SrNbSbO6 [Cm] was studied in MACE-MPA-0+D3(BJ) (machine-learned potential), where its min. optical phonon freq. at Γ (imag. as negative) equals 97.91 1/cm.
BeAg2TiSe4 [I-42m] (on the lattice of BeAg2TiS4) was studied in r2SCAN+D3(BJ), where its min. optical phonon freq. at Γ (imag. as negative) equals -43.77 1/cm.
C4NbV3 [Pmm2, #25] was studied in r2SCAN, where its min. optical phonon freq. at Γ (imag. as negative) equals 127.5 1/cm.
Within PBEsol, Al3Ca3Ga2Zn [P-62m, #189] is found to have a min. optical phonon freq. at Γ (imag. as negative) of 113.9 1/cm, a phonon resistivity ρph perpendicular to c at room temperature of 46.27 uOhm cm, an e-ph resistivity at room temperature (I ∥ c) of 23.92 uOhm cm, an electron-phonon coupling strength λ of 0.334 and an electronic mean free path ℓ at room temperature of 6.987 nm.